Computed values

The (0 1 3) surface of BeW4B4 in Amm2, No. 38 was studied in r2SCAN, where its surface energy γ equals 2.55 J/m2.
Within r2SCAN, the (0001) surface of RbSc(CO3)2 in R-3 (remark: may be polar) is found to have a surface energy γ of 0.98 J/m2.
Within r2SCAN, Zr2N2Po in I4/mmm, No. 139 is found to have a compression modulus of 99 GPa.
Within r2SCAN, Ti35AlN40 in P4mm, No. 99 is found to have a heat of formation of -1.79 eV per atom.
The (2-1-13) surface of RbPb12MoS14 in R-3 was studied in r²SCAN+rVV10, where its surface energy γ equals 0.40 J/m2.
Hg10GeTcSe4S8 in P1, No. 1 was studied in r²SCAN+rVV10, where its ρ equals 7.29 g/cm³, its decomposition energy (negative if stable) equals 190 meV per atom, its E_coh per atom equals 2.35 eV per atom and its D(EF) equals 0.14 per eV per atom.
Interstitial Cu in CaTi(BO3)2 in R-3 was studied in the study of a defect (r²SCAN, against HSE06's band edges), where its energy of formation of the defect with the Fermi energy at the gap centre, in the growth limit that favours it equals 2.05 eV and its copper interstitial defect formation energy relative to the pure element, with the Fermi level at midgap equals 2.05 eV.
AlTiGe in P4/nmm, No. 129 was studied in r2SCAN, where its average volume per atom equals 16.6 Å^3/atom.
Within r2SCAN, Nb4O7 in P-1, No. 2 is found to have a compression modulus of 100 GPa.
Within PBEsol, Hf9Si8N16 in C2/m is found to have a ρ of 8.36 g/cm³, a decomposition energy (negative if stable) of 148 meV per atom and a D(EF) of 0.18 per eV per atom.
Within r2SCAN, InTe in Fm-3m is found to have a ρ of 6.66 g/cm³, an E_coh per atom of 2.72 eV per atom and a D(EF) of 0.461 per eV per atom. Measurements on InTe (tetragonal, I4/mcm) find a density of 6.29 g/cm³.
BiPt8La3 in R3m, No. 160 was studied in r2SCAN, where its ρ equals 15.10 g/cm³, its decomposition energy (negative if stable) equals 50 meV per atom, its E_coh per atom equals 5.91 eV per atom and its D(EF) equals 0.50 per eV per atom.
MoSb2O8 in P21, No. 4 (element: O, face: (0 0 1)) was studied in r2SCAN, where its O vacancy formation energy E_vac at the surface equals -0.59 eV.
Within HSE06, BaBiO5I in Cmc21, No. 36 is found to have an average volume per atom of 19.3 Å^3/atom.
CsBa2Ir2Si7 in Cmcm was studied in PBEsol, where its calculated electronic band gap equals 0.00 eV.
Within r²SCAN+rVV10, the (1 1 0) surface of In2C3N6 in C2/m, No. 12 is found to have a surface energy γ of 0.53 J/m2.